r²SCAN+U gives FeIn$_{2}$TeO$_{8}$ (space group Cmmm) a resistivity × MFP, worst axis of 389 ×10⁻¹⁶ Ω m².